PET-OMAD-S (machine-learned potential) gives the TaTiC (110) surface (Imma) (8.7-Å-thick slab) an E_surf of 2.34 J m-2.
DFT (PBEsol) predicts that the TaTiGe2Si2 (100) surface (C2) (4.2-Å-thick slab) has a ⟨dNN⟩ of 2.536 Å, a separation of the film's two opposite outermost atomic planes of 2.550 Å and a separation of the closest pair of atoms of 2.457 Å.
DFT (PBE) predicts that NiFe3O4 (Pm-3m) has a net magnetic moment μ of 1.75 μB/atom.
PET-OMAD-S (machine-learned potential) predicts that a neutral Ga-on-Sc antisite in ScTaPt2Ga2 (Pmc21) (24-atom cell, from the pure elements) has a formation enthalpy of 2.43 eV.
PBE+D3(BJ) gives a 2D sheet of WS2 (P63/mmc) (2L) an energy of cleavage of 0.57 J m-2.
PET-OMat-S (machine-learned potential) predicts that Zn2STe (P3m1) has a volume per atom of 24.8 Å³ per atom.
rev-vdW-DF2 predicts that a 2D sheet of PAsO4 (Pnma) (2L) has a calculated energy band gap of 4.01 eV.
DFT (r2SCAN) predicts that LiAsSe2 (C2/m) has a ΔEf of -0.62 eV atom⁻¹.
DFT (PBEsol) predicts that the HgCd2S2Te (11-20) surface (P3m1) (4.3-Å-thick slab) has an ionisation energy of 5.58 eV.
DFT (PBEsol) predicts that a neutral missing P atom (v(P)) (site 3 of 4) in Al2In3P4Sb (P1) (30-atom simulation cell) has a calculated gap between the highest occupied and lowest unoccupied levels of 0.000 eV.
DFT (PBE) gives GeSiO4 (P21212) a unit-cell edge length a of 4.236 Å, a lattice parameter b of 4.682 Å and a lattice parameter c of 5.255 Å.
DFT (r2SCAN) gives the (11-20) surface of InAlP2 (R3m) (4.0 Å film) an E_surf of 0.66 J m-2.
DFT (PBE) gives Mg substituting for In in K2NaInP2 (C2/c) (1 in 4) (remark: doubtful: the moment doesn't fit the electron count, so bands are partly filled on this k-mesh) a calculated largest gap near EF of 1.129 eV and a calculated gap between the highest occupied and lowest unoccupied levels of 0.000 eV.
DFT (PBEsol) predicts that the (110) surface of W (Im-3m) (15.6 Å film) has a ⟨dNN⟩ of 2.696 Å, a separation of the film's two opposite outermost atomic planes of 13.23 Å and a separation of the closest pair of atoms of 2.670 Å.
DFT (r2SCAN) gives the B20 MnSi (001) surface (8.9-Å-thick slab) a density of electronic states g(E) within roughly 0.2 eV on either side of the Fermi level of 0.574 states/eV per atom, a spin polarisation in the vicinity of the Fermi level of 13.01 % and a max. atomic spin moment ms of 3.048 μ_B.
DFT (PBE) gives a neutral missing Ga atom (v(Ga)) in AlGaP2 (R3m) (28-atom cell, μi = μi(pure element)) a formation enthalpy of 4.57 eV.